Computed values

amorphous La54Zr39Si7 oxide / r2SCAN with HSE06's shift (remark: a learned potential made the glass) / computed Tauc gap 5.31 eV / refractive index at 633 nm 2.057